First-principles data

Within DFT (r2SCAN), a Ga atom (bonded to 4 O; 2.93 Å from the defect) at interstitial H (charge -1; as H on metal; nearest metals Zn at 1.6 Å, Ga at 2.0 Å, Zn at 2.2 Å, Zn at 2.8 Å and Ga at 2.9 Å) in amorphous InGaZnO₄ quenched at 3 K/ps (remark: such values missed their lab check; a learned potential made the glass; usually not the lowest form at this charge) is found to have a gallium-71 quadrupolar coupling C_Q of -13.7 MHz and a η_Q of 0.83.
A Ga atom (bonded to 4 O; 3.79 Å from the defect) at interstitial H (charge -1; as a hydroxyl; nearest metals Ga at 2.3 Å, Ga at 2.5 Å, Ga at 2.6 Å, Ga at 2.9 Å and Ga at 3.2 Å) in glassy Ga₂O₃ was studied in DFT (r2SCAN) (remark: such values missed their lab check; a learned potential made the glass; metals trap two of the electrons, and in HSE06 such forms are almost never as stable as charge +1; includes a lasting rearrangement of the glass), where its gallium-71 quadrupolar coupling C_Q equals -17.0 MHz and its η_Q equals 0.60.
A Ga atom (bonded to 5 O; 2.38 Å from the defect) at interstitial H (charge -1; as a hydroxyl; nearest metals Zn at 2.3 Å, Ga at 2.4 Å, Zn at 2.7 Å, In at 2.8 Å and Ga at 2.8 Å) in amorphous In-Ga-Zn-O (In:Ga:Zn = 3:1:2) was studied in LAK on r²SCAN geometries (remark: such values missed their lab check; a learned potential made the glass; it may ionize in a larger cell; metals trap two of the electrons, and in HSE06 such forms are almost never as stable as charge +1; includes a lasting rearrangement of the glass), where its gallium-71 quadrupolar coupling C_Q equals -19.9 MHz.
Within HSE06 on r²SCAN geometries, a Ga atom (bonded to 4 O; 2.89 Å from the defect) at an O vacancy holding one H (charge -1; as H on metal; the missing O was bonded to 3 In and 1 Ga; nearest metals Ga at 2.3 Å, In at 2.3 Å, In at 2.4 Å, In at 2.5 Å and Zn at 3.1 Å) in amorphous In-Ga-Zn oxide (In:Ga:Zn = 1:2:1) (remark: such values missed their lab check; a learned potential made the glass; it may ionize in a larger cell; metals trap two of the electrons, and in HSE06 such forms are almost never as stable as charge +1; includes a lasting rearrangement of the glass) is found to have a gallium-71 quadrupolar coupling C_Q of -16.7 MHz.